First-principles data

FeCo2Ni4Au (Pmm2), +2% biaxial strain in the (100) plane, other dimensions held; GGA-PBE; magnetic moment per atom 1.1 μB/atom
In₅N₆Y (P-3m1, No. 164); r²SCAN; computed E_g 0.8 eV
Al₂InN₆Sc₃ (P3m1, No. 156); PET-OMAD-S (machine-learned potential) (remark: without LO-TO splitting); highest optical phonon frequency at Γ 748 1/cm
AsGaInP (P-4m2, No. 115); HSE; computed minimum direct band gap 0.999 eV
MgO₂Zn (P-4m2, No. 115); PET-MAD-S 1.6 (machine-learned potential); min. optical phonon freq. at Γ (imag. as negative) 188.4 1/cm
Pb2Si3Ge5 (R3m), on the lattice of Sn2Si3Ge5; GGA-PBE; computed E_g 0.0 eV
HfO₆Pb₂Ti (P4mm, No. 99), +0.5% uniaxial strain along [001]; MACE-MPA-0+D3(BJ) (machine-learned potential); total energy per atom referenced to zero strain 0.103 meV atom⁻¹; uniaxial stress (+ tensile, − compressive) 0.474 GPa
As₂Ca₃Hg₃P (P-6, No. 174); LDA; density of electronic states g(E) within roughly 0.2 eV on either side of the Fermi level 0.379 states/eV per atom
Ge₃SSe₃Sn (Pm, No. 6), +1.5% uniaxial strain along [001]; LDA; harmonic mean of the directional hole effective masses 0.290 m0; total energy per atom referenced to zero strain 0.998 meV atom⁻¹; uniaxial stress (+ tensile, − compressive) 0.958 GPa
AlBGa₂N₄ (Pm, No. 6), -3% biaxial strain in the (001) plane, other dimensions held; GGA-PBE; effective mass of electrons 0.37 m0
CrHf₂N₄Ti (P2/m, No. 10), -1.5% biaxial strain in the (100) plane; MACE-MPA-0 (machine-learned potential); average volume per atom 10 Å³ per atom
Mg2Sn3O5 (Imm2); SevenNet-0 (machine-learned potential); average volume per atom 17 Å³ per atom
B2 RuTi, -1.2% uniaxial strain along [110]; GGA-PBE; density of electronic states g(E) within roughly 0.2 eV on either side of the Fermi level 0.257 states/eV per atom; mean Fermi speed 7.083 10⁵ m/s; total energy per atom referenced to zero strain 1.810 meV atom⁻¹; uniaxial stress (+ tensile, − compressive) -3.034 GPa
Ge₃Pb₂Sn (I-4m2, No. 119), +4.5% uniaxial strain along [100]; GGA-PBEsol; density of electronic states g(E) within roughly 0.2 eV on either side of the Fermi level 0.147 states/eV per atom; total energy per atom referenced to zero strain 10.41 meV atom⁻¹; uniaxial stress (+ tensile, − compressive) 2.465 GPa
Al₂NbTi (Fm-3m, No. 225); GGA-PBEsol; average volume per atom 16 Å³ per atom
Br₆Mg₂Sn, ultrathin sheet; HSE06@PBE; computed E_g 3.7 eV